Simulation summary

r2SCAN with HSE06 band edges run on yttrium scandium nitride (YSc₂N₃) (space group P3̄m1, no. 164), O(N) defect, 2d position, fractional coordinates 1/3, 2/3, 0.82, growth conditions that best promote this defect (remark: further charges may be stable; Its formation energy is below zero at every Fermi level, so either the crystal takes up this defect in bulk, or a competing phase that would limit it isn't listed) finished: energy of defect formation with the Fermi level at the gap centre = -0.93 eV
r2SCAN with HSE06 band edges run on cubic BaO₃Zr (space group Pm3̄m, no. 221), Zrᵢ defect, at the chemical potential limit most favorable to the defect finished: energy of defect formation with the Fermi level at the gap centre = 0.25 eV
r2SCAN+rVV10 with HSE06 band edges run on I₂K₂ORb₂ (space group I4/mmm, no. 139), I(O) defect, at the chemical potential limit most favorable to the defect (remark: further charges may be stable) finished: energy of defect formation with the Fermi level at the gap centre = 1.27 eV
r2SCAN with HSE06 band edges run on ClNbO₈Pb₂Se₂ (space group P2₁, no. 4), W(Nb) defect, at the chemical potential limit most favorable to the defect (remark: further charges may be stable) finished: energy of defect formation with the Fermi level at the gap centre = -0.05 eV
r2SCAN with HSE06 band edges run on indium molybdenum oxide (In₂MoO₆) (space group P4₂/mnm, no. 136), Inᵢ defect, at the chemical potential limit most favorable to the defect (remark: further charges may be stable) finished: energy of defect formation with the Fermi level at the gap centre = -1.76 eV
r2SCAN with HSE06 band edges run on Sc2O2S (space group P63/mmc), Mg on Sc's site, in the growth that favours it most finished: energy of defect formation with the Fermi level at the gap centre = 0.15 eV
r2SCAN+rVV10 with HSE06 band edges run on ordered Mg₀.₅Cd₀.₅Se (space group R3m, no. 160), Cdᵢ defect, at the chemical potential limit most favorable to the defect (remark: further charges may be stable) finished: energy of defect formation with the Fermi level at the gap centre = 0.76 eV
r2SCAN with HSE06 band edges run on Ca3HfZr2N6 (space group C2/m), Nb on Zr's site, in the growth that favours it most (remark: further charges may be stable) finished: energy of defect formation with the Fermi level at the gap centre = -0.72 eV